DFT results

Task: estimate the r2SCAN result for the (001) BaSnP surface [P4/nmm, tetragonal].
Answer: specific surface energy 0.3 J/m²

Task: estimate the r2SCAN result for the (013) Y2Ni2Ga surface [Immm, orthorhombic] (no spin).
Answer: specific surface energy 1.4 J/m²

Q: What does r2SCAN+U give for the (011) TiVO4 surface [C222_1, orthorhombic]?
A: The specific surface energy is 0.9 J/m².

Q: What does r2SCAN give for the (010) face of AgInMo2O8 (silver indium molybdate) [C2, monoclinic] (remark: may be polar)?
A: The specific surface energy is 0.5 J/m².

Task: estimate the PBEsol result for the (10-10) Zr4O surface [R-3, rhombohedral].
Answer: specific surface energy 2.0 J/m²

Task: estimate the r2SCAN result for the (311) TiMnFe4 surface [F-43m, cubic].
Answer: specific surface energy 2.3 J/m²

Q: What does r2SCAN give for the (22-1) surface of Ca7ZnSc16Se32 [C2/m]?
A: The specific surface energy is 0.4 J/m².

Task: estimate the r2SCAN result for the (101) ZnIn2GeP4 surface [I-42m, tetragonal].
Answer: specific surface energy 0.8 J/m²